Calculated properties

Compound & Space group & Method & Calculated Eg [eV] \\
\hline
triclinic C9H9NO3S & P-1 & r2SCAN+rVV10 & 2.63 \\